Calculated properties

Crystal, System, Theory, Remark, "Hf 4f7/2 core-level binding energy (CLBE, from the surface's pre-adsorption vacuum level, aligned to one measured peak) [eV]"
hydroxylated monoclinic HfO2 (-111) facet with 2.3 terminal OH and 2.3 μ-OH groups per nm², "surface Hf atom (bonded to 6 O, and to N of the adsorbate; 1.7 Å below the adsorbate-free surface's top heavy atom; one of 2 alike) beside the adsorbed product of the step O-H* + Hf(NEt2)4 → O-Hf(NEt2)3* + HNEt2, adsorbate coverage of 0.76 per nm²", HSE06 ΔSCF on r2SCAN+rVV10 geometries, "its lab check passed, but had no case like this; its calibration, in a metal, may not carry over; the product may have lower forms; less sure for a transition metal in a compound", 21.36